WN (tungsten mononitride) in Pm-3m, No. 221, Os(N) center, element-rich limits at μ_i = μ_i(pure element) or where a vacancy formation energy reaches zero, other compounds neglected; PBEsol on r²SCAN geometries (remark: not checked against measurements); Os impurity formation energy in the W-rich limit, referenced to bulk Os 2.32 eV; Os impurity formation energy in the N-rich limit, referenced to bulk Os 3.41 eV
NbSi2 in P6222, interstitial B, most stable site, B next to 4 Si and 4 Nb, B taken from B2H6 with release of H2; r²SCAN+rVV10 on rescaled r²SCAN geometries (remark: not checked against measurements); solution energy without ZPE correction 0.97 eV; energy of solution corrected for zero-point vibrations using r2SCAN frequencies 0.64 eV
an extra Bi atom in amorphous TiSi, relaxed from the largest voids, mean over sites; RPBE on r²SCAN geometries (remark: not checked against measurements; a learned potential made the glass); incorporation energy with respect to bulk Bi 1.62 eV
WC (tungsten carbide) in P-6m2, No. 187, Cl(i) center, minimum-energy configuration, Cl uptake from Cl2 gas; RPBE on rescaled r²SCAN geometries (remark: not checked against measurements; the small cell strains the interstitial, raising its energy); solution energy without ZPE correction 8.77 eV; energy of solution corrected for zero-point vibrations using r2SCAN frequencies 8.83 eV
Fe_i in CDO (SiCOH), CH3/Si = 2/3, in the 0 charge state, mean over the most stable site of each cell; r²SCAN+rVV10 on r²SCAN geometries (remark: not checked against measurements; the glass is a bond-switching model); incorporation energy with respect to bulk Fe 3.39 eV; solution energy relative to a free Fe atom -1.49 eV
excess Ga atom in non-crystalline Ru46W28N26, initial guess: largest voids, structure relaxed, mean across sites; r²SCAN (remark: not checked against measurements; a learned potential made the glass; the glass settled further at some sites; an estimate, as the glass settled further at some sites); incorporation energy with respect to bulk Ga -0.11 eV
excess Pd atom in non-crystalline Ru50Ti50, initial guess: largest voids, structure relaxed, mean across sites; PBEsol on r²SCAN geometries (remark: not checked against measurements; a learned potential made the glass); incorporation energy with respect to bulk Pd -0.36 eV; solution energy at the transition state of the lowest-barrier hop (bulk Pd reference) 0.93 eV
IrSi in Pnma, Zn on Si's site; RPBE on r²SCAN geometries (remark: not checked against measurements); heat of solution of zinc (references: bulk Zn and bulk Si) 1.62 eV
V2AlC (vanadium aluminum carbide) in P6_3/mmc, No. 194, W(Al) center; PBEsol on r²SCAN geometries (remark: not checked against measurements); heat of solution of tungsten (references: bulk W and bulk Al) 1.39 eV
interstitial Sn atom in phosphosilicate glass with P/Si ratio 1/8, q = +3 e, Fermi level in mid-gap, arithmetic mean over the global-minimum sites of the cells; r²SCAN (remark: not checked against measurements; the glass is a bond-switching model; charge or spin leaves the guest in some cells); incorporation energy with respect to bulk Sn 6.42 eV; solution energy relative to a free Sn atom 3.29 eV
W2C (ditungsten carbide) in P-31m, No. 162, La(W) center, element-rich limits at μ_i = μ_i(pure element) or where a vacancy formation energy reaches zero, other compounds neglected; r²SCAN (remark: not checked against measurements); La impurity formation energy in the W-rich limit, referenced to bulk La 3.19 eV; La impurity formation energy in the C-rich limit, referenced to bulk La 3.15 eV
OsAl in Pm-3m, Si on Al's site, rich limits set by the pure elements or spontaneous vacancies, ignoring other compounds; RPBE on r²SCAN geometries (remark: not checked against measurements); Si impurity formation energy in the Os-rich limit, referenced to bulk Si -0.95 eV; Si impurity formation energy in the Al-rich limit, referenced to bulk Si -0.23 eV
excess La atom in non-crystalline ZrSiO4, q = +2 e, Fermi level in mid-gap, arithmetic mean over the global-minimum sites of the cells; r²SCAN (remark: not checked against measurements; a learned potential made the glass; charge or spin leaves the guest in some cells); incorporation energy with respect to bulk La -5.00 eV; solution energy relative to a free La atom -8.93 eV
an extra W atom in amorphous GeSe, charge +1, Fermi level at mid-gap, mean over cells' lowest sites; r²SCAN (remark: not checked against measurements; a learned potential made the glass); incorporation energy with respect to bulk W 1.16 eV; solution energy relative to a free W atom -6.76 eV
MoSi2 in I4/mmm, Mn on Mo's site; RPBE on r²SCAN geometries (remark: not checked against measurements; may not be converged with the cell's size); heat of solution of manganese (references: bulk Mn and bulk Mo) 0.88 eV
Mo (molybdenum) in Im-3m, No. 229, La(Mo) center; r²SCAN (remark: not checked against measurements); heat of solution of La from bulk lanthanum 3.17 eV
excess Bi atom in non-crystalline W36Si14N50, initial guess: largest voids, structure relaxed, mean across sites; r²SCAN (remark: not checked against measurements; a learned potential made the glass; an estimate, as the glass settled further at some sites; the glass settled further at some sites); incorporation energy with respect to bulk Bi 1.59 eV
RhSi (rhodium silicide) in Pnma, No. 62, Ru(Rh) center; PBEsol on r²SCAN geometries (remark: not checked against measurements); heat of solution of ruthenium (references: bulk Ru and bulk Rh) 0.51 eV
Ni2Al3 in P-3m1, No. 164, B(i) center, B replaces Ni and the displaced Ni goes off-lattice (lowest-energy site), 8 Al/3 Ni neighbours, vs. α-rhombohedral B; r²SCAN (remark: not checked against measurements; the lowest interstitial has a host atom off its site, which may take a high barrier to reach; in the undisturbed crystal it would dissolve less, bind to vacancies more strongly and perhaps move faster); solution energy without ZPE correction 1.72 eV
Ta5N6 in P6_3/mcm, No. 193, Fe(N) center; r²SCAN (remark: not checked against measurements; the ideal crystal is unstable in this method); dissolution energy of Fe with bulk Fe and N2 as reference states 3.40 eV
Ni2Si (dinickel silicide) in Pnma, No. 62, Ir(Ni) center, most stable of the symmetry-inequivalent sites; RPBE on r²SCAN geometries (remark: not checked against measurements); heat of solution of iridium (references: bulk Ir and bulk Ni) 0.00 eV
Nb4N3 in I4/mmm, No. 139, Os(i) center; PBEsol on r²SCAN geometries (remark: not checked against measurements); heat of solution of Os from bulk osmium 6.36 eV
excess Ir atom in non-crystalline GeS2, q = +1 e, Fermi level in mid-gap, arithmetic mean over the global-minimum sites of the cells; r²SCAN (remark: not checked against measurements; a learned potential made the glass; the guest binds to a flaw of the glass in some cells; the glass settled further in some cells); incorporation energy with respect to bulk Ir 0.46 eV; solution energy relative to a free Ir atom -6.64 eV
excess Rh atom in non-crystalline La2O3, q = +1 e, Fermi level in mid-gap, arithmetic mean over the global-minimum sites of the cells; r²SCAN (remark: not checked against measurements; a learned potential made the glass; the glass settled further in some cells); incorporation energy with respect to bulk Rh 1.01 eV; solution energy relative to a free Rh atom -4.39 eV